Computed values

r2SCAN run on TlAgMgCdSe4 (P3m1) finished: V/N = 27 Å^3/atom